Computed values

Task: estimate the DFT (r2SCAN) result for Ag₃TaTi₄ (P4/mmm).
Answer: density of states within about 0.2 eV of the Fermi level 1.071 states/eV per atom

Q: What does optB88-vdW give for Rh₂Ta (Cmcm) ((010) in-plane biaxial strain of -3.6%)?
A: The density of states within about 0.2 eV of the Fermi level is 0.722 states/eV per atom, the energy relative to the unstrained cell is 47.02 meV/atom and the mean in-plane stress, positive in tension is -13.71 GPa.

Task: estimate the DFT-PBEsol result for TaTi₂Ge₃ (P2/m).
Answer: density of states within about 0.2 eV of the Fermi level 0.728 states/eV per atom, Drude plasma energy (mean over directions) 5.158 eV and resistivity times mean free path, ρλ (mean over directions) 9.249 10⁻¹⁶ Ω m²

Task: estimate the DFT (r2SCAN) result for La₃SbTe₂ (Immm).
Answer: density of states within about 0.2 eV of the Fermi level 0.545 states/eV per atom

Q: What does DFT-PBEsol give for Mo2SiGe (Pmmm)?
A: The density of states within about 0.2 eV of the Fermi level is 0.805 states/eV per atom, the mean Fermi velocity is 5.289 10⁵ m/s, the shear modulus (Hill average) is 66.04 GPa, the Young's modulus (Hill average) is 178.6 GPa, the Drude plasma energy (mean over directions) is 7.523 eV and the resistivity times mean free path, ρλ (mean over directions) is 5.710 10⁻¹⁶ Ω m².

Q: What does DFT (LDA) give for Ti2NiAl3 (R-3m)?
A: The density of states within about 0.2 eV of the Fermi level is 1.084 states/eV per atom.

Q: What does DFT-PBEsol give for PdPt₃ (I4/mmm) ((001) in-plane biaxial strain of -1.5%)?
A: The density of states within about 0.2 eV of the Fermi level is 1.791 states/eV per atom, the mean Fermi velocity is 3.336 10⁵ m/s, the energy relative to the unstrained cell is 5.273 meV/atom and the mean in-plane stress, positive in tension is -4.097 GPa.

Task: estimate the vdW-DF-cx result for TaNb3Se2 (P4mm) (+1.5% biaxial strain in the (001) plane).
Answer: density of states within about 0.2 eV of the Fermi level 0.561 states/eV per atom, energy relative to the unstrained cell 9.156 meV/atom and mean in-plane stress, positive in tension 5.166 GPa

Q: What does SOGGA give for Nb₂PbBaO₆ (Fm3̄m) (P = 7.5 GPa)?
A: The density of states within about 0.2 eV of the Fermi level is 0.283 states/eV per atom.

Task: estimate the r2SCAN+SOC result for Mo₂Ta₂Nb₃ (R3̄m) (at the lattice parameters of Nb₃W₂Mo₂).
Answer: density of states within about 0.2 eV of the Fermi level 0.873 states/eV per atom

Task: estimate the DFT (r2SCAN) result for Pt₂Te (P6₃/mmc) (uniaxial [11̄00] strain of +4.5%, laterally clamped).
Answer: density of states within about 0.2 eV of the Fermi level 0.504 states/eV per atom, energy relative to the unstrained cell 24.28 meV/atom and uniaxial stress, positive in tension 8.514 GPa

Task: estimate the DFT-PBEsol result for L10 FeNi (under +1.2% shear between [001] and [100]).
Answer: density of states within about 0.2 eV of the Fermi level 0.633 states/eV per atom, mean Fermi velocity 4.499 10⁵ m/s, spin polarisation near the Fermi level -33.27 %, largest spin moment on one atom 2.609 μB, energy relative to the unstrained cell 0.812 meV/atom and shear stress 1.720 GPa
In experiments on unstrained Fe0.5Ni0.5 (alloy, Fm-3m), the ordered moment is 2.54 μB (single crystal, for Fe, 300 K, disordered, neutron scattering).